half-Heusler HfCoSb in F-43m, self-trapped hole / r²SCAN (remark: no self-trapped carrier was found) / trapping energy 0.00 eV